## pyrochlore In2Ge2O7
r²SCAN results
strain at the best match to 4H-SiC(0001) that keeps its symmetry: 10.6 %
strain at the best simple match to 4H-SiC(0001) that keeps its symmetry: 10.6 %
strain at the best simple match to 4H-SiC(0001): 10.6 %

## ZrGeSb in P4/nmm
r2SCAN+rVV10 results
net moment: 0.0 μB per atom

## Fm-3m GeTe(100) on I41/amd ScVO4(110)
r2SCAN+rVV10 with HSE06 band edges results
valence offset (film less substrate): 3.78 eV
conduction offset (film less substrate): -0.0770 eV

## ilmenite-type CaSnO3(0001)/hexagonal MoS2(0001)
r2SCAN+rVV10 with HSE06 band edges results
valence offset (film less substrate): -0.342 eV
conduction offset (film less substrate): 3.01 eV

## orthorhombic Na3AgO2(001)/orthorhombic CaTiO3(010)
r2SCAN+rVV10 with HSE06 band edges results
valence offset (film less substrate): 0.750 eV
conduction offset (film less substrate): -0.882 eV

## NbS2–ML BiOI interface
r2SCAN+rVV10 with HSE06 band edges results
remark: this method failed a lab check: a barrier's change between two contacts, against spectra
electron barrier: 1.33 eV
hole barrier: 0.728 eV

## Y(0001)–ML phosphorene interface
r2SCAN+rVV10 with HSE06 band edges results
remark: the sheet didn't stay whole; this method failed a lab check: a barrier's change between two contacts, against spectra
electron barrier: 0.744 eV
hole barrier: 0.773 eV

## MoSeS on SnS2
r2SCAN+rVV10 results
binding energy: 14.8 meV/Å²
spacing: 3.38 Å
interface dipole: 0.0378 eV

## I4/mmm Pt2Si(112) on P-4m2 AlInP2(112) [zincblende (110)]
r2SCAN+rVV10 with HSE06 band edges results
remark: this method failed a lab check: a barrier's change between two metals on one substrate
electron barrier: 0.987 eV
hole barrier: 1.20 eV

## 1L-CF/1L-WSeTe
HSE06 with r2SCAN's spin-orbit shift results
calculated lower sheet's gap: 1.49 eV
calculated upper sheet's gap: 4.91 eV

## cubic LaSe(100) on top of tetragonal HgCdTe2(001) [zincblende (100)]
r2SCAN+rVV10 results
remark: this method failed a lab check: work of separation
work of separation: 1.18 J/m²

## cubic ZnS(100)/orthorhombic Rh2O3(100)
r2SCAN+rVV10 with HSE06 band edges results
valence offset (film less substrate): -0.424 eV
conduction offset (film less substrate): 0.417 eV

## orthorhombic CaAg(001)/tetragonal InGaSb2(100) [zincblende (110)] contact
r2SCAN+rVV10 with HSE06 band edges results
remark: this method failed a lab check: a barrier's change between two metals on one substrate
electron barrier: 0.0405 eV
hole barrier: 0.0720 eV

## 1L-PtTeS/1L-MoO3
r2SCAN+rVV10 with HSE06 band edges results
remark: unreliable, as it has next to no gap; this method failed a lab check: barrier for holes
hole barrier from the lower sheet into the upper: -2.66 eV

## P-4m2 CdZnTe2(112) [zincblende (110)] on P-3m1 Tm2O2S(0001)
r2SCAN+rVV10 results
work of separation: 0.337 J/m²
shortest distance across: 2.06 Å
interface dipole: 0.529 eV

## orthorhombic LaInO3(100)/tetragonal BaWO4(001)
r2SCAN+rVV10 with HSE06 band edges results
valence offset (film less substrate): 1.54 eV
conduction offset (film less substrate): -0.323 eV

## ZrSe2 on ZrS2
r2SCAN+rVV10 with HSE06 band edges results
remark: this method failed a lab check: barrier for holes
hole barrier from the lower sheet into the upper: -0.988 eV

## Ia-3 AgSbF6(100) on P63/m PrBr3(11-20)
r2SCAN+rVV10 results
work of separation: 0.280 J/m²
shortest distance across: 2.53 Å
interface dipole: 1.23 eV

## trigonal CaCd2Sb2(0001)/cubic CdTe(111)B
r2SCAN+rVV10 with HSE06 band edges results
valence offset (film less substrate): 1.45 eV
conduction offset (film less substrate): 0.737 eV

## cubic KBr(100)/cubic antiperovskite Ca3PN(100)
r2SCAN+rVV10 with HSE06 band edges results
valence offset (film less substrate): -4.62 eV
conduction offset (film less substrate): -0.720 eV

## Fm-3m HfN(100) on Pnma LaAsTe(001)
r2SCAN+rVV10 results
remark: this method failed a lab check: work of separation
work of separation: 1.19 J/m²

## cubic KHgF3(110)/hexagonal MoTe2(0001)
r2SCAN+rVV10 with HSE06 band edges results
valence offset (film less substrate): -1.62 eV
conduction offset (film less substrate): -0.666 eV

## WGe2/AlAs(001) Schottky junction
r2SCAN with HSE06 band edges results
remark: this method failed a lab check: a barrier's change between two contacts on one III–V crystal; this method failed a lab check: a barrier's change between two nitrides or other such compounds on Si or Ge
electron barrier: 0.936 eV
hole barrier: 1.06 eV

## Fm-3m Ag(111) on I-42d AgAlSe2(103), fit 2
r2SCAN+rVV10 with HSE06 band edges results
remark: this method failed a lab check: a barrier's change between two metals on one substrate
electron barrier: 0.901 eV
hole barrier: 1.41 eV

## hexagonal Zn(0001) on top of hexagonal Hf5Al3N(0001)
r2SCAN+rVV10 results
work of separation: 2.71 J/m²
shortest distance across: 2.00 Å
contact potential: 1.13 eV

## cubic AuZn(100) on top of hexagonal Ru(0001), coincidence cell 4
r2SCAN+rVV10 results
work of separation: 3.66 J/m²
shortest distance across: 2.58 Å
contact potential: -0.713 eV

## CaO2 in I4/mmm, (001) slab
r²SCAN results
surface energy: 0.2 J/m²

## a-Ta0.7Sc0.3O2.2/4H-SiC insulator-semiconductor interface
r2SCAN with hybrid band edges results
remark: a learned potential made the glass
hole barrier: 2.20 eV

## rhombohedral MgCO3(10-14) on top of rhombohedral FeBO3(10-14)
r2SCAN+rVV10 results
work of separation: 1.69 J/m²
shortest distance across: 2.05 Å
interface dipole: -0.495 eV

## P63/mmc MoSe2(0001) on C2/m MgV2O6(001)
r2SCAN+rVV10 results
work of separation: 0.265 J/m²
shortest distance across: 3.06 Å
interface dipole: -0.0438 eV

## F-43m CdSe(110) on R-3m TlSbTe2(10-14)
r2SCAN+rVV10 with HSE06 band edges results
valence offset (film less substrate): -1.22 eV
conduction offset (film less substrate): 0.0558 eV

## VFeSb in F-43m, no spin
r²SCAN results
volume: 16 Å³ per atom